DFT-r2SCAN gives tetragonal Cu3Al (No. 139) a volume of 12.1 Å³ per atom.

DFT-r2SCAN predicts that monoclinic Na5BiO4 (No. 8) has a volume of 16.2 Å³ per atom.